First-principles data

Q: What does r²SCAN give for BaCuZnF7 (space group P21/c)?
A: The maximum local moment m$_{max}$ is 1.20 μB, the spontaneous magnetization is 0.00 T and the energetic preference for ferromagnetism over the lowest-lying alternative ordering is -3.4 meV per magnetic atom.

Task: estimate the r²SCAN result for half-Heusler YNiSb.
Answer: total magnetic moment per atom 0.00 μB per atom

Q: What does r2SCAN+rVV10 give for V3WTe7Se (space group R3m) (remark: the magnetic order is undecided)?
A: The total magnetic moment per atom is 0.08 μB per atom.

Q: What does r²SCAN give for monoclinic ErHfZnSi$_{2}$ (space group C2/m, No. 12)?
A: The volume per atom is 18.0 A^3/atom.

Task: estimate the r²SCAN result for an orthorhombic WFe$_{3}$P$_{2}$(021) slab (space group Pmn2$_{1}$, No. 31).
Answer: surface energy 2.24 J m⁻²

Task: estimate the r²SCAN result for orthorhombic Hf$_{2}$VAu (space group Imm2, No. 44) (remark: the magnetic order is undecided).
Answer: total magnetic moment per atom 0.14 μB per atom

Task: estimate the r²SCAN result for triclinic Li$_{2}$AgF$_{6}$ (space group P-1, No. 2).
Answer: total magnetic moment per atom 0.00 μB per atom

Task: estimate the r²SCAN result for orthorhombic Ca$_{2}$RhO$_{5}$ (space group Pnma, No. 62).
Answer: formation enthalpy -1.90 eV/atom